Simulation summary

Within r²SCAN, AlRb6Sb3 (P2_1/m, monoclinic) (remark: The slope is steeper than 3 meV/K, far beyond any that we have tested, so it's doubtful; By 300 K the gap moves by over half of itself, which is too much for a theory of second order) is found to have a mean polar phonon of 12 meV and a mean phonon of 11 meV.